r2SCAN+rVV10 run on Ti3Al(10-10) [P63/mmc] on top of Li3TaO4(001) [C2/c] finished: minimum interfacial distance = 1.91 Å, interfacial dipole shift = 0.734 eV
r2SCAN+rVV10 run on MoB2(01-12) [R-3m] on top of HfS2(0001) [P-3m1] finished: minimum interfacial distance = 2.40 Å, interfacial dipole shift = -0.920 eV